RPBE at r2SCAN's lattice predicts that the tin–nitrogen complex (SnSi–NSi) in diamond cubic Si (space group Fd-3m) (charge +1, C3v symmetry, local vibrational mode: the only one, 2-fold degenerate) (remark: may depend on the cell's size and k-points) has a wave number within the harmonic approximation of 521 1/cm.